Q: What does r²SCAN+rVV10 with HSE06 band edges give for a zirconium-on-indium substitution (Zr_In) in zinc-blende indium phosphide (in the growth that favours it most) (remark: further charges may be stable)?
A: The formation energy at the VBM for charge state +1 is 1.06 eV, the formation energy at the VBM for charge state 0 is 2.42 eV and the formation energy at the VBM for charge state -1 is 4.35 eV.

Q: What does RPA+ on r²SCAN's orbitals give for beryllium diffusing interstitially in aluminum arsenide (zinc-blende, q=+2)?
A: The 3D migration barrier is 1.01 eV.

Q: What does PBE0 give for S on O's site next to Y on Hf's site in monoclinic HfO2 (P21/c) (remark: the host may rearrange around S_O–Y_Hf(+5); S_O–Y_Hf(+5) may not be converged; a level of S_O–Y_Hf may be missing)?
A: The E(+5/+3) - E_VBM is 1.68 eV.

Task: estimate the r²SCAN+U result for the (10-1) FeSn(PO4)2 surface (P2_1/m) (terminated by 2 O over SnO, from the bulk band edges).
Answer: CBM depth below vacuum 4.60 eV

Q: What does r2SCAN give for the dilute limit of Mn doping in Sc3S4 (C2/m) (remark: it replaces Sc)?
A: The dissolution enthalpy under solute-saturated conditions is 0.27 eV, the volume change of the host lattice is 1.0 Å³ per solute atom and the impurity magnetic moment is 4.3 μ_B.

Task: estimate the r²SCAN with HSE06 band edges result for a vacancy on the oxygen sublattice (V_O) in orthorhombic perovskite lanthanum gallate (site 8d at 0.23 0.54 0.73) (remark: further charges may be stable).
Answer: E(+2/+1) - E_VBM 3.27 eV, E_CBM - E(+2/+1) 2.15 eV, E(+1/0) - E_VBM 3.41 eV, E_CBM - E(+1/0) 2.01 eV, E(0/-2) - E_VBM 5.17 eV and E_CBM - E(0/-2) 0.25 eV

Q: What does HSE06 give for boron diffusing interstitially in SiGe (F-43m) (ordered zinc-blende, q=+1)?
A: The 3D migration barrier is 0.72 eV.

Task: estimate the HSE06 result for the (11-20) gadolinium scandate surface (P6_3/mmc) (terminated by GdScO3 over GdScO3, from the bulk band edges).
Answer: CBM depth below vacuum 1.00 eV

Task: estimate the r²SCAN with HSE06 band edges result for an iron-on-copper substitution (Fe_Cu) in BaCu2O2 (I4_1/amd).
Answer: unpaired electron count at charge +2 5, unpaired electron count at charge +1 4 and unpaired electron count at charge 0 3

Task: estimate the HSE06 result for the (001) BaSr3Ti4O12 surface (P4/mmm) (terminated by BaO over TiO2, from the bulk band edges).
Answer: CBM depth below vacuum 0.38 eV

Q: What does r2SCAN give for the (110) surface of PuRh2 (Fd-3m) (ending in half a plane of Rh over PuRh, Rh, PuRh, Rh, PuRh, Rh and PuRh)?
A: The out-of-plane displacement of outer rhodium atoms (positive away from the slab centre) is -0.35 Å.

Task: estimate the r2SCAN result for the (101) surface of MoN (Pnma) (ending in N over 2 Mo).
Answer: out-of-plane displacement of outer nitrogen atoms (positive away from the slab centre) -0.07 Å